First-principles data

r2SCAN run on Au (gold) [No. 225], freestanding NW (wire axis ∥ [111], D = 0.99 nm), 31 atoms per repeat, 300 K, current along the wire (remark: not checked against measurements) finished: conductance in the ballistic limit (Fermi energy shifted by -0.2 eV) = 3.85 G₀, conductance in the ballistic limit (Fermi energy shifted by -0.1 eV) = 6.99 G₀, conductance in the ballistic limit (Fermi energy shifted by +0.1 eV) = 6.69 G₀, conductance in the ballistic limit (Fermi energy shifted by +0.2 eV) = 6.00 G₀